First-principles data

Within transition-state theory on rev-vdW-DF2//r2SCAN+rVV10, HCOOH adsorbed on clean TiN(100) surface (1.16 nm² periodic slab model) (remark: not checked against measurements) is found to have an Arrhenius activation energy of molecular desorption at 250 °C of 0.98 eV, a log10 of the molecular desorption rate constant in s⁻¹ at 150 °C of 5.4, a log10 of the molecular desorption rate constant in s⁻¹ at 250 °C of 7.7, a log10 of the molecular desorption rate constant in s⁻¹ at 350 °C of 9.2 and a log10 of the molecular desorption rate constant in s⁻¹ at 450 °C of 10.3.
Within transition-state theory on rev-vdW-DF2//r2SCAN+rVV10, Hf(NO3)4 adsorbed on a full inhibitor layer of acetylacetone (enol) (bound by Hacac → C5H7O2* + ½ H2; 2.7 per nm²) on bare Cu(111) (1.48 nm² cell) (remark: not checked against measurements; the inhibitors move aside, over an unknown barrier; with estimated vibrations) is found to have an Arrhenius activation energy of molecular desorption at 250 °C of 1.13 eV, a log10 of the molecular desorption rate constant in s⁻¹ at 150 °C of 4.3, a log10 of the molecular desorption rate constant in s⁻¹ at 250 °C of 6.9 and a log10 of the molecular desorption rate constant in s⁻¹ at 350 °C of 8.6.
Mo(CO)6 adsorbed on a full inhibitor layer of CF3COOH (bound by CF3COOH + OH* → C2O2F3* + H2O; 3.6 per nm²), less one molecule per cell, on amorphous Al2O3 with 7.2 OH per nm² (1.11 nm² cell) was studied in transition-state theory on r2SCAN+rVV10 (remark: not checked against measurements; one patch of a glass that a learned potential made; the slab has a lower form; with estimated vibrations), where its Arrhenius activation energy of molecular desorption at 250 °C equals 1.00 eV, its log10 of the frequency factor for molecular desorption in s⁻¹ at 250 °C equals 16.7, its log10 of the molecular desorption rate constant in s⁻¹ at 150 °C equals 4.7, its log10 of the molecular desorption rate constant in s⁻¹ at 250 °C equals 7.0 and its log10 of the molecular desorption rate constant in s⁻¹ at 350 °C equals 8.6.
Within transition-state theory on optB88-vdW//r2SCAN+rVV10, (benzene)(1,3-cyclohexadiene)ruthenium adsorbed on a full inhibitor layer of (dimethylamino)trimethylsilane (bound by SiMe3(NMe2) + H* → SiC3H9* + C2H7N; 2.8 per nm²) on amorphous SiO2 surface with an OH density of 4.1 nm⁻² (1.45 nm² periodic slab model) (remark: not checked against measurements; one patch of a glass that a learned potential made; the slab has a lower form; with estimated vibrations) is found to have an Arrhenius activation energy of molecular desorption at 250 °C of 0.74 eV, a log10 of the molecular desorption rate constant in s⁻¹ at 150 °C of 9.1, a log10 of the molecular desorption rate constant in s⁻¹ at 250 °C of 10.8 and a log10 of the molecular desorption rate constant in s⁻¹ at 350 °C of 11.9.
H2O adsorbed on a full inhibitor layer of methoxytrimethylsilane (bound by SiMe3(OMe) + H* → SiC3H9* + CH4O; 2.5 per nm²) on amorphous HfO2 surface with an OH density of 6.7 nm⁻² (1.19 nm² periodic slab model) was studied in transition-state theory on ωB97M-V//r2SCAN+rVV10 (remark: r2SCAN+rVV10 missed its lab check on layers' densities and losses; one patch of a glass that a learned potential made), where its Arrhenius activation energy of molecular desorption at 250 °C equals 0.92 eV, its log10 of the molecular desorption rate constant in s⁻¹ at 150 °C equals 5.6, its log10 of the molecular desorption rate constant in s⁻¹ at 250 °C equals 7.7, its log10 of the molecular desorption rate constant in s⁻¹ at 350 °C equals 9.1 and its log10 of the molecular desorption rate constant in s⁻¹ at 450 °C equals 10.1.
Within transition-state theory on rev-vdW-DF2//r2SCAN+rVV10, butanethiol adsorbed on Cu2O(100) surface bearing 5.6 bridging OH groups per nm², representing the native oxide of copper (1.43 nm² periodic slab model) (remark: not checked against measurements) is found to have an Arrhenius activation energy of molecular desorption at 250 °C of 0.56 eV, a log10 of the molecular desorption rate constant in s⁻¹ at 150 °C of 10.6, a log10 of the molecular desorption rate constant in s⁻¹ at 250 °C of 11.9 and a log10 of the molecular desorption rate constant in s⁻¹ at 350 °C of 12.7.
HfCl4 adsorbed on amorphous InGaZnO4 surface with an OH density of 6.9 nm⁻² (1.16 nm² periodic slab model) was studied in transition-state theory on optB88-vdW//r2SCAN+rVV10 (remark: not checked against measurements; includes a rearrangement of the surface; one patch of a glass that a learned potential made; the adsorbed molecule has a nearly broken bond; the slab has a lower form), where its Arrhenius activation energy of molecular desorption at 250 °C equals 2.99 eV, its log10 of the molecular desorption rate constant in s⁻¹ at 150 °C equals -16.9, its log10 of the molecular desorption rate constant in s⁻¹ at 250 °C equals -10.1, its log10 of the molecular desorption rate constant in s⁻¹ at 350 °C equals -5.5 and its log10 of the molecular desorption rate constant in s⁻¹ at 450 °C equals -2.2.
Within transition-state theory on optB88-vdW//r2SCAN+rVV10, (1,3-cyclohexadiene)(p-cymene)ruthenium adsorbed on a full inhibitor layer of acetylacetone (enol) (bound by Hacac → C5H7O2* + ½ H2; 2.5 per nm²) on bare Ru(0001) (1.57 nm² cell) (remark: not checked against measurements; with estimated vibrations) is found to have an Arrhenius activation energy of molecular desorption at 250 °C of 1.12 eV, a log10 of the molecular desorption rate constant in s⁻¹ at 150 °C of 5.6, a log10 of the molecular desorption rate constant in s⁻¹ at 250 °C of 8.2 and a log10 of the molecular desorption rate constant in s⁻¹ at 350 °C of 9.9.
Bis(ethylcyclopentadienyl)ruthenium adsorbed on a full inhibitor layer of (dimethylamino)trimethylsilane (bound by SiMe3(NMe2) + H* → SiC3H9* + C2H7N; 3.4 per nm²), less one molecule per cell, on Si(100)-(2×1) with one Si–OH and one Si–H per dimer and all Si–OH sites along the same edge of the row (1.18 nm² periodic slab model) was studied in transition-state theory on r2SCAN+rVV10 (remark: not checked against measurements; with estimated vibrations), where its Arrhenius activation energy of molecular desorption at 250 °C equals 0.82 eV, its log10 of the frequency factor for molecular desorption in s⁻¹ at 250 °C equals 18.2, its log10 of the molecular desorption rate constant in s⁻¹ at 150 °C equals 8.5, its log10 of the molecular desorption rate constant in s⁻¹ at 250 °C equals 10.4 and its log10 of the molecular desorption rate constant in s⁻¹ at 350 °C equals 11.6.
Within transition-state theory on rev-vdW-DF2//r2SCAN+rVV10, HfCl4 adsorbed on a full inhibitor layer of bis(dimethylamino)dimethylsilane (bound by SiMe2(NMe2)2 → SiC4H12N* + C2H6N*; 1.3 per nm²), less one molecule per cell, on clean TiSi2(001) with the C54 structure (1.57 nm² periodic slab model) (remark: not checked against measurements; its electronic state is in doubt; the slab has a lower form; with estimated vibrations) is found to have an Arrhenius activation energy of molecular desorption at 250 °C of 3.50 eV, a log10 of the molecular desorption rate constant in s⁻¹ at 150 °C of -24.1, a log10 of the molecular desorption rate constant in s⁻¹ at 250 °C of -16.1 and a log10 of the molecular desorption rate constant in s⁻¹ at 350 °C of -10.7.
Within transition-state theory on optB88-vdW//r2SCAN+rVV10, tricarbonyl(trimethylenemethane)ruthenium adsorbed on a full inhibitor layer of aniline (bound by aniline → aniline*; 1.8 per nm²), less one molecule per cell, on clean (111) surface of platinum (1.67 nm² periodic slab model) (remark: not checked against measurements; with estimated vibrations) is found to have an Arrhenius activation energy of molecular desorption at 250 °C of 3.41 eV, a log10 of the molecular desorption rate constant in s⁻¹ at 150 °C of -21.7, a log10 of the molecular desorption rate constant in s⁻¹ at 250 °C of -13.9 and a log10 of the molecular desorption rate constant in s⁻¹ at 350 °C of -8.7.
Within transition-state theory on r2SCAN+rVV10, tricarbonyl(trimethylenemethane)ruthenium adsorbed on a full inhibitor layer of CF3COOH (bound by CF3COOH + NH2* → C2O2F3* + NH3; 3.4 per nm²) on amorphous Si3N4 surface with 4.3 NH2 nm⁻² and 4.3 NH nm⁻² (1.16 nm² periodic slab model) (remark: not checked against measurements; one patch of a glass that a learned potential made; the slab has a lower form; with estimated vibrations) is found to have an Arrhenius activation energy of molecular desorption at 250 °C of 0.49 eV, a log10 of the frequency factor for molecular desorption in s⁻¹ at 250 °C of 17.6, a log10 of the molecular desorption rate constant in s⁻¹ at 150 °C of 11.6 and a log10 of the molecular desorption rate constant in s⁻¹ at 250 °C of 12.8.
(dimethylamino)trimethylsilane adsorbed on amorphous TiO2 surface with an OH density of 4.1 nm⁻² (1.46 nm² periodic slab model) was studied in transition-state theory on rev-vdW-DF2//r2SCAN+rVV10 (remark: not checked against measurements; one patch of a glass that a learned potential made), where its Arrhenius activation energy of molecular desorption at 250 °C equals 0.85 eV, its log10 of the molecular desorption rate constant in s⁻¹ at 150 °C equals 8.9, its log10 of the molecular desorption rate constant in s⁻¹ at 250 °C equals 10.9, its log10 of the molecular desorption rate constant in s⁻¹ at 350 °C equals 12.2 and its log10 of the molecular desorption rate constant in s⁻¹ at 450 °C equals 13.1.
Tricarbonyl(trimethylenemethane)ruthenium adsorbed on a full inhibitor layer of trimethoxy(propyl)silane (bound by Si(nPr)(OMe)3 + H* → SiC5H13O2* + CH4O; 2.0 per nm²), less one molecule per cell, on amorphous WO3 with 4.1 OH/nm² (model of the native oxide on W) (1.46 nm² periodic slab model) was studied in transition-state theory on rev-vdW-DF2//r2SCAN+rVV10 (remark: not checked against measurements; one patch of a glass that a learned potential made; with estimated vibrations), where its Arrhenius activation energy of molecular desorption at 250 °C equals 0.64 eV, its log10 of the molecular desorption rate constant in s⁻¹ at 150 °C equals 10.0, its log10 of the molecular desorption rate constant in s⁻¹ at 250 °C equals 11.4 and its log10 of the molecular desorption rate constant in s⁻¹ at 350 °C equals 12.4.
MoOCl4 adsorbed on bare WC(0001), ending in W (0.88 nm² cell) was studied in transition-state theory on rev-vdW-DF2//r2SCAN+rVV10 (remark: not checked against measurements), where its Arrhenius activation energy of molecular desorption at 250 °C equals 3.54 eV, its log10 of the molecular desorption rate constant in s⁻¹ at 150 °C equals -25.2, its log10 of the molecular desorption rate constant in s⁻¹ at 250 °C equals -17.1, its log10 of the molecular desorption rate constant in s⁻¹ at 350 °C equals -11.7 and its log10 of the molecular desorption rate constant in s⁻¹ at 450 °C equals -7.7.
HfCl4 adsorbed on a full inhibitor layer of butanethiol (bound by BuSH → C4H9S* + H*; 4.4 per nm²) on bare NiSi(010) surface, indexed in Pnma with b as the shortest axis (1.13 nm² periodic slab model) was studied in transition-state theory on optB88-vdW//r2SCAN+rVV10 (remark: not checked against measurements; the slab has a lower form; with estimated vibrations), where its Arrhenius activation energy of molecular desorption at 250 °C equals 0.69 eV, its log10 of the molecular desorption rate constant in s⁻¹ at 150 °C equals 8.3, its log10 of the molecular desorption rate constant in s⁻¹ at 250 °C equals 9.9 and its log10 of the molecular desorption rate constant in s⁻¹ at 350 °C equals 10.9.
(ethylcyclopentadienyl)(pyrrolyl)ruthenium adsorbed on bare W(110) (1.13 nm² cell) was studied in transition-state theory on rev-vdW-DF2//r2SCAN+rVV10 (remark: this method missed its lab check on desorption; crowded by its periodic images; the adsorbed molecule has a nearly broken bond), where its Arrhenius activation energy of molecular desorption at 250 °C equals 5.01 eV, its log10 of the molecular desorption rate constant in s⁻¹ at 150 °C equals -41.2, its log10 of the molecular desorption rate constant in s⁻¹ at 250 °C equals -29.8, its log10 of the molecular desorption rate constant in s⁻¹ at 350 °C equals -22.1 and its log10 of the molecular desorption rate constant in s⁻¹ at 450 °C equals -16.5.
MoF6 adsorbed on amorphous Si2N2O slab bearing NH2 (1.7 nm⁻²), OH (3.4 nm⁻²) and NH (3.4 nm⁻²) (1.18 nm² periodic slab model) was studied in transition-state theory on ωB97M-V//r2SCAN+rVV10 (remark: not checked against measurements; includes a surface proton's move; one patch of a glass that a learned potential made; the slab has a lower form), where its Arrhenius activation energy of molecular desorption at 250 °C equals 1.05 eV, its log10 of the molecular desorption rate constant in s⁻¹ at 150 °C equals 6.1, its log10 of the molecular desorption rate constant in s⁻¹ at 250 °C equals 8.4, its log10 of the molecular desorption rate constant in s⁻¹ at 350 °C equals 10.1 and its log10 of the molecular desorption rate constant in s⁻¹ at 450 °C equals 11.2.
Within transition-state theory on rev-vdW-DF2//r2SCAN+rVV10, tetrakis(dimethylamido)hafnium adsorbed on a full inhibitor layer of aniline (bound by aniline + OH* → C6H6N* + H2O; 2.7 per nm²), less one molecule per cell, on Mo native oxide, modeled as a-MoO3 with 4.1 OH/nm² (1.46 nm² periodic slab model) (remark: not checked against measurements; one patch of a glass that a learned potential made; with estimated vibrations) is found to have an Arrhenius activation energy of molecular desorption at 250 °C of 1.35 eV, a log10 of the molecular desorption rate constant in s⁻¹ at 150 °C of 4.4, a log10 of the molecular desorption rate constant in s⁻¹ at 250 °C of 7.5 and a log10 of the molecular desorption rate constant in s⁻¹ at 350 °C of 9.5.
Within transition-state theory on rev-vdW-DF2//r2SCAN+rVV10, bis(tert-butylimido)bis(dimethylamido)molybdenum adsorbed on a full inhibitor layer of bis(dimethylamino)dimethylsilane (bound by SiMe2(NMe2)2 → SiC6H17N2* + ½ H2; 2.0 per nm²), less one molecule per cell, on clean (110) surface of molybdenum (1.54 nm² periodic slab model) (remark: not checked against measurements; the inhibitors move aside, over an unknown barrier; with estimated vibrations) is found to have an Arrhenius activation energy of molecular desorption at 250 °C of 1.19 eV, a log10 of the molecular desorption rate constant in s⁻¹ at 150 °C of 9.1 and a log10 of the molecular desorption rate constant in s⁻¹ at 250 °C of 11.8.
MoO2Cl2 adsorbed on a full inhibitor layer of acetic acid (bound by AcOH + OH* → C2H3O2* + H2O; 4.5 per nm²) on hydroxylated m-ZrO2(-111), bridging OH coverage 4.5 nm⁻² (1.33 nm² periodic slab model) was studied in transition-state theory on r2SCAN+rVV10 (remark: not checked against measurements; with estimated vibrations), where its Arrhenius activation energy of molecular desorption at 400 °C equals 1.83 eV, its log10 of the frequency factor for molecular desorption in s⁻¹ at 400 °C equals 18.7, its log10 of the molecular desorption rate constant in s⁻¹ at 250 °C equals 1.0, its log10 of the molecular desorption rate constant in s⁻¹ at 400 °C equals 4.9 and its log10 of the molecular desorption rate constant in s⁻¹ at 550 °C equals 7.4.